Si DB backed by three N atoms near the interface of Si₃N₄ with the polar faces of Al₀.₂₅Ga₀.₇₅N, 5.1 Å into the amorphous Si3N4 from interface 2, the N face, (000-1), of Al0.25Ga0.75N against Si3N4, total charge 0, reaction: Si-H + H′2 → Si-H′ + HH′ by HISS (remark: one path at one site in one model; the products have a lower arrangement; not checked against measurements) -> energy of the final state relative to the neutral passivated site alone and H2 in the gas 2.20 eV